Ba2Sc2AsP in Imma by MS-PBEl (remark: doubtful: it includes the strain energy of another functional's geometry) => E_mix (ref. BaScAs and BaScP, both P4/nmm) 2.038 meV/atom
1T-SnSe2 in P-3m1, +1% uniaxial strain along [0001] by HSE06+D3(BJ) => calculated Eg^dir 1.875 eV; vs experimental value: unstrained SnSe2 (CdI2 type, P-3m1): smallest direct gap 1.62 eV (single crystal, 300 K, forbidden direct transitions, optical absorption edge)
Ca7MgSi4 in P-43m by r²SCAN (remark: doubtful) => hole effective mass (harmonic mean over directions) 0.801 mₑ
YRu₂P₂ in I4/mmm, No. 139 by GGA-PBEsol => volume per atom 15.3 Å³/atom
TiPd in P4/nmm, No. 129, at the lattice parameters of TiAg by GGA-PBEsol => in-plane ρ0 × λ (⊥ c) 10.84 10⁻¹⁶ Ω m², ρλ product along [001] 10.81 10⁻¹⁶ Ω m²
Ca4MgSe5 in R-3m by r²SCAN => volume per atom 24.9 Å³/atom
η-AuSn₄ in Ccce, No. 68, +1.5% uniaxial strain parallel to [100] by HSE => density of electronic states g(E) within roughly 0.2 eV on either side of the Fermi level 0.395 states/eV per atom, σ_uniaxial (tensile > 0) 0.976 GPa
ordered Cs₀.₅Na₀.₅GeH₃ in Pm, No. 6 by r²SCAN => electron effective mass m* 0.53 mₑ
ZrMoS4 in Pm, +1.5% biaxial strain in the (001) plane by rVV10 (remark: without LO-TO splitting) => highest optical phonon frequency at Γ 364 1/cm
Ca₂HgO₂Cl₂ in C2/m, No. 12 by DFT-LDA => volume per atom 19.1 Å³/atom
ordered Cs₂S₀.₅Se₀.₅ in P4/mmm, No. 123 by GGA-PBEsol => electron effective mass m* 0.33 mₑ
Ba₂YSbO₆ in R-3, No. 148 by PBEsol0 => calculated VBM–CBM gap 6.43 eV
Sn₂SiC in P3m1, No. 156, +1% uniaxial strain parallel to [0001] by GGA-PBEsol => density of electronic states g(E) within roughly 0.2 eV on either side of the Fermi level 0.204 states/eV per atom, mean magnitude of the group velocity on the Fermi surface 4.087 10⁵ m/s, E_strained − E_unstrained 1.077 meV/atom, σ_uniaxial (tensile > 0) 1.538 GPa
Mg₃SeTe₂ in I-4m2, No. 119 by GGA-PBEsol => density 3.657 g/cm^3, average nearest-neighbour interatomic distance 2.690 Å, lattice parameter a 4.449 Å, unit cell dimension c 18.68 Å, mean bond length between the Mg site and its 4 nearest neighbours 2.717 Å
KGeP in R3m, No. 160 by DFT-LDA => hole effective mass (harmonic mean over directions) 0.260 mₑ, arithmetic mean of the Voigt and Reuss shear moduli 29.10 GPa, Young's modulus E in the Hill approximation 71.08 GPa, C11 92.13 GPa, C12 23.18 GPa
ordered MgSn₀.₅Ge₀.₅P₂ in I-4, No. 82 by r²SCAN => compression modulus 68 GPa
ordered Ge₀.₅Si₀.₅O₂ in Cmmm, No. 65, applied [001]–[100] shear of +1.5% by r²SCAN => E_strained − E_unstrained 1.406 meV/atom, shearing stress (τ) 3.480 GPa
Ta₂Mo₄C₃N₃ in P3m1, No. 156 by GGA-PBEsol => ΔHf -0.48 eV atom⁻¹
Ag₂Ni₃Zn in P4/mmm, No. 123 by HISS+SOC (remark: doubtful: it relaxed to a cell whose proportions differ from the given one's by over 8%) => volume per atom 13.1 Å³/atom
Cu₂CdSiSTe₂Se in Cm, No. 8, applied [100]–[010] shear of +2.4% by HSE => average nearest-neighbour interatomic distance 2.373 Å, shortest Cd–neighbor distance in the first coordination shell 2.659 Å, d_max from Cd to its first coordination shell 2.788 Å
Cd₄PbSTe₄ in R3m, No. 160 by GGA-PBEsol => calculated Eg^dir 0.440 eV
RbBaSbCl6 in P312 by GGA-PBEsol => compression modulus 11 GPa
BaCa₂LaIr in P4/mmm, No. 123, at the lattice parameters of BaCa₂LaNi by MS-B86bl => calculated VBM–CBM gap 0.00 eV
Sr₂Au₂HfSe₅ in C2/m, No. 12 by HSE => calculated Eg^dir 0.909 eV
LuCuIn₃ in I4mm, No. 107 by r2SCAN+SOC => density of electronic states g(E) within roughly 0.2 eV on either side of the Fermi level 0.215 states/eV per atom
YMoN₃ in Ama2, No. 40, biaxially strained by -0.75% in the (010) plane by r²SCAN => d_max from N to its first coordination shell 2.152 Å, strain perpendicular to the (010) plane 0.735 %
ordered Sr₀.₅Ca₀.₅Fe₂Ge₂ in Cmmm, No. 65 by GGA-PBEsol => volume per atom 16.5 Å³/atom
Cd₃Hg₃S₂Se₄ in P-3m1, No. 164 by r²SCAN => ΔHf -0.40 eV atom⁻¹
LaCo₂B₂ in I4/mmm, No. 139 by GGA-PBEsol => volume per atom 12.8 Å³/atom
Ag₅Cu₃ in P4/mmm, No. 123, +1.5% [110] uniaxial strain, lateral dimensions fixed by DFT-LDA => density of electronic states g(E) within roughly 0.2 eV on either side of the Fermi level 0.279 states/eV per atom
Al₄GeO₈ in C2/m, No. 12 by SevenNet-l3i5 (machine-learned potential) => arithmetic mean of the Voigt and Reuss shear moduli 93.49 GPa, Young's modulus E in the Hill approximation 236.7 GPa, maximum phonon frequency at Γ (simulation cell) 858.3 1/cm, Poisson's ratio (Voigt–Reuss–Hill average) 0.266, isotropic aggregate VP 8.712 km/s, polycrystalline shear wave velocity 4.920 km/s
Al₂Te₅ in I4/m, No. 87 by DFT-LDA => one-third of the trace of the high-frequency dielectric tensor 14.53, n_avg (long-wavelength limit, mean over directions) 3.812